Computed values

formula, symmetry, functional, remark, ZnS–CdS mixing energy (F-43m endmembers as reference) [meV atom⁻¹]
ordered Zn0.75Cd0.25S, P-43m, HSE06 hybrid DFT, doubtful: it includes the strain energy of another functional's geometry, 14.47
ordered Zn0.25Cd0.75S, P-43m, HSE06 hybrid DFT, doubtful: it includes the strain energy of another functional's geometry, 9.995